Computed values

DFT-r2SCAN gives K4Be3O5 (space group C2/c) an electron band mass of 0.52 m0. r²SCAN+rVV10 gives Ba2HfS4 (space group P21/m) an electron band mass of 0.72 m0. r²SCAN+U gives ZnFeAlO4 (space group Imma) an electron band mass of 2.50 m0. r²SCAN+rVV10 predicts that BaCeAgS3 (space group Cmcm) has an electron band mass of 1.00 m0. DFT-r2SCAN predicts that Rb3ReH8 (space group I-42m) has an electron band mass of 1.00 m0. r²SCAN+U predicts that nickel aluminum oxide (space group Cm) has an electron band mass of 20.00 m0. DFT-r2SCAN gives Rb5NbO4F2 (space group Amm2) an electron band mass of 0.59 m0. r²SCAN+U+rVV10 gives MnIn3Cl5 (space group I4/mcm) an electron band mass of 0.74 m0. DFT-r2SCAN gives KPa2O5F (space group P4/mmm) an electron band mass of 11.00 m0. DFT-r2SCAN predicts that KIrCl2F4 (space group P42/mcm) has an electron band mass of 11.00 m0. DFT-r2SCAN gives K3ScNb2O8 (space group P-3m1) an electron band mass of 1.20 m0. r²SCAN+rVV10 gives arsenic(V) chloride (space group Pmmn) an electron band mass of 0.86 m0. DFT-r2SCAN predicts that SrHfS3 (space group R3c) has an electron band mass of 0.52 m0. DFT-r2SCAN predicts that AgGeF5 (space group C2/c) has an electron band mass of 0.53 m0. r²SCAN+rVV10 gives CsNaIn2I4 (space group P2/m) an electron band mass of 0.47 m0. r²SCAN+U+rVV10 predicts that LiCoBr3 (space group Ama2) has an electron band mass of 10.00 m0. DFT-r2SCAN gives NaLiO (space group P4/nmm) an electron band mass of 0.54 m0. DFT-r2SCAN predicts that Mg2InSbO6 (space group R3) has an electron band mass of 0.34 m0. r²SCAN+rVV10 gives PaICl6 (space group P-1) an electron band mass of 5.80 m0. r²SCAN+rVV10 predicts that TlAgCuBr3 (space group P21/m) has an electron band mass of 0.45 m0. r²SCAN+rVV10 gives Li2TlBiBr6 (space group R-3) an electron band mass of 0.78 m0. DFT-r2SCAN predicts that LiZrRhGe (space group F-43m) has an electron band mass of 2.70 m0. r²SCAN+rVV10 predicts that Bi2Sn2Te2S3 (space group P-3m1) has an electron band mass of 0.15 m0. r²SCAN+rVV10 predicts that cubic potassium calcium trichloride has an electron band mass of 0.47 m0.